First-principles data

HfO<sub>2</sub> (#29), scandium atom occupying a hafnium lattice site, total spin moment of 1 μB in the 0 charge state and 0 μB in the -1 charge state by DFT-HSE06 (remark: the same atoms are lower as another defect) → configuration-coordinate difference ΔQ between the q = 0 and q = -1 equilibrium geometries 2.98 amu^½ Å, peak atomic displacement for the 0/-1 charge-state pair 0.16 angstrom
baddeleyite (ZrO<sub>2</sub>), selenium atom occupying an oxygen lattice site, at the O site with 3 Zr neighbors (average distance 2.09 Å), spin moment 1 μB in the +1 charge state and 0 μB in the 0 charge state by DD-r²SCAN (remark: it has rearranged away from the named sites; one charge is never the lowest (negative U)) → configuration-coordinate difference ΔQ between the q = +1 and q = 0 equilibrium geometries 3.07 amu^½ Å, peak atomic displacement for the +1/0 charge-state pair 0.27 angstrom
4H-SiC, complex of a carbon vacancy and a nitrogen atom occupying a carbon lattice site, C(h) and C(k) sites, total magnetization 1 μ_B (q = +2) and 0 μ_B (q = +1) by DD-r²SCAN (remark: the pair isn't bound at some charges) → configuration-coordinate difference ΔQ between the q = +2 and q = +1 equilibrium geometries 3.12 amu^½ Å, peak atomic displacement for the +2/+1 charge-state pair 0.29 angstrom
ordered Hf<sub>0.5</sub>Zr<sub>0.5</sub>O<sub>2</sub> (#7), aluminum atom occupying a zirconium lattice site, total spin moment of 2 μB in the +1 charge state and 1 μB in the 0 charge state by HISS (remark: the same atoms are lower as another defect) → configuration-coordinate difference ΔQ between the q = +1 and q = 0 equilibrium geometries 3.35 amu^½ Å, peak atomic displacement for the +1/0 charge-state pair 0.18 angstrom
diamond cubic Si (Fd-3m), Zn on Si's site next to interstitial F, net spin 1 μB at charge 0 and 0 μB at charge -1 by DD-r²SCAN → configuration-coordinate difference ΔQ between the q = 0 and q = -1 equilibrium geometries 1.61 amu^½ Å, peak atomic displacement for the 0/-1 charge-state pair 0.16 angstrom
β-Ga2O3 (C2/m), Ca on Ga's site next to a vacancy of Ga, on the Ga site with 4 O neighbours at a mean 1.84 Å and the Ga site with 4 O neighbours at a mean 1.84 Å, net spin 4 μB at charge +2 and 3 μB at charge +1, in a metastable form at charge +1 by DFT-r2SCAN (remark: it has rearranged away from the named sites; one charge is never the lowest (negative U); the same atoms are lower as another defect; the spin is unsure; one charge would lose its carrier to a band) → configuration-coordinate difference ΔQ between the q = +2 and q = +1 equilibrium geometries 2.33 amu^½ Å, peak atomic displacement for the +2/+1 charge-state pair 0.16 angstrom
zinc-blende InP, phosphorus self-interstitial, total spin moment of 0 μB in the +3 charge state and 1 μB in the +2 charge state by DD-r²SCAN (remark: one charge is never the lowest (negative U)) → configuration-coordinate difference ΔQ between the q = +3 and q = +2 equilibrium geometries 5.46 amu^½ Å, peak atomic displacement for the +3/+2 charge-state pair 0.63 angstrom
alpha-quartz SiO2 (P3221), C on O's site next to interstitial Cu, net spin 1 μB at charge -2 and 0 μB at charge -3, in a metastable form at charge -3 by DFT-r2SCAN (remark: one charge is never the lowest (negative U); an unsure charge correction) → configuration-coordinate difference ΔQ between the q = -2 and q = -3 equilibrium geometries 5.17 amu^½ Å, peak atomic displacement for the -2/-3 charge-state pair 0.49 angstrom
2H-AlN, platinum atom occupying an aluminum lattice site, total spin moment of 2 μB in the -1 charge state and 1 μB in the -2 charge state by HISS → configuration-coordinate difference ΔQ between the q = -1 and q = -2 equilibrium geometries 5.59 amu^½ Å, peak atomic displacement for the -1/-2 charge-state pair 0.38 angstrom
wurtzite ZnO, complex of a zinc vacancy and a fluorine atom occupying an oxygen lattice site, total spin moment of 2 μB in the +1 charge state and 1 μB in the 0 charge state by DD-r²SCAN → configuration-coordinate difference ΔQ between the q = +1 and q = 0 equilibrium geometries 2.74 amu^½ Å, peak atomic displacement for the +1/0 charge-state pair 0.17 angstrom